With r²SCAN+rVV10 with HSE06 band edges, we obtain for MoSeTe/MoSSe bilayer a conduction band offset ΔEc (positive if lower in MoSSe) of 0.197 eV.
Calculations on GaS/Bi2Se3 bilayer with HSE06 with r²SCAN's spin-orbit shift yield a calculated band gap Eg of Bi2Se3 of 0.915 eV and a calculated band gap Eg of GaS of 3.30 eV.
With r²SCAN with HSE06 band edges, we obtain for the amorphous HfO2–V3Pd interface (remark: a learned potential made the glass; doubtful) a p-type barrier height of 3.95 eV.
With r²SCAN+rVV10, we obtain for a LuMg(110)/Ca2Ga2O5(010) stack (remark: this method failed a lab check: work of separation) an interface separation energy of 2.87 J m-2.
Calculations on a LiCl(100)/BaTe2(100) stack with r²SCAN+rVV10 yield an interface separation energy of 0.246 J m-2, a shortest nearest-neighbor distance across the interface of 2.95 angstrom and a dipole potential step across the interface of -0.942 eV.
With a dielectric-dependent hybrid + SOC, we obtain for the β-Ga1.75Al0.25O3/β-In0.25Al0.75GaO3 heterojunction grown on β-Ga2O3(001) (remark: this method failed a lab check: barrier for holes) a valence band offset ΔEv (positive if lower in β-In0.25Al0.75GaO3) of 0.00995 eV.
Calculations on Ba2CuO2Se (P4/mmm, tetragonal) with r2SCAN meta-GGA yield a modulus of rigidity (G) of 40 GPa and a tensile modulus of 101 GPa.
With HSE06 hybrid DFT, we obtain for ZnBe3Te4 (I-42m) a calculated bandgap of 2.8 eV.